{"formula": "Zr3GeO8", "sg": "I-42m", "case": "-1% biaxial strain in the (110) plane", "xc": "DFT (r2SCAN)", "static dielectric constant ε_0": 23.0}
{"formula": "WMoRhCu", "sg": "Pmmm", "xc": "MACE-MPA-0 (machine-learned potential)", "min. optical phonon freq. at Γ (imag. as negative) [cm^-1]": 90.14}
{"formula": "TaSbV₂O₁₀", "sg": "Amm2", "xc": "LDA+U", "hole effective mass (harmonic mean over directions) [m_e]": 1.750}
{"formula": "AuCdGaTe₃", "sg": "Cm", "xc": "MACE-MPA-0 (machine-learned potential)", "min. optical phonon freq. at Γ (imag. as negative) [cm^-1]": 26.60}
{"formula": "AuAlS₂", "sg": "C2", "xc": "PET-OMAD-S (machine-learned potential)", "isotropic shear modulus μ (Hill approximation) [GPa]": 15.68, "VRH Young's modulus [GPa]": 40.59, "Poisson's ratio (Voigt–Reuss–Hill average)": 0.294, "longitudinal acoustic velocity (polycrystalline average) [km s⁻¹]": 3.122, "aggregate shear-wave velocity V_S [km s⁻¹]": 1.685, "Debye temperature from elastic wave velocities [K]": 200.9}
{"formula": "BaCaW₂O₈", "sg": "I4̄m2", "case": "at the lattice parameters of BaSrW₂O₈", "xc": "DFT (PBEsol)", "remark": "without LO-TO splitting", "maximum zone-center phonon frequency (no LO-TO splitting) [cm^-1]": 948}
{"formula": "spinel cadmium aluminum oxide", "xc": "PBEsol+D4", "average high-frequency dielectric constant": 3.747, "n_avg (long-wavelength limit, mean over directions)": 1.936, "birefringence (n_e − n_o)": 0.000}
{"formula": "Ca4IrRhAg2N2", "sg": "I4/mmm", "xc": "DFT (LDA)", "density of electronic states g(E) within roughly 0.4 eV on either side of the Fermi level [states/eV per atom]": 0.391, "highest zone-center phonon frequency of the computed cell [cm^-1]": 934.4}